Computed values

Q: What does r²SCAN give for Te2SeSO8 in Cm (+3% biaxial strain in the (010) plane, other dimensions held)?
A: The average nearest-neighbour interatomic distance is 1.715 angstrom, the distance from selenium to the closest atom in its first coordination shell is 1.698 angstrom and the maximum first-shell bond length around selenium is 1.720 angstrom.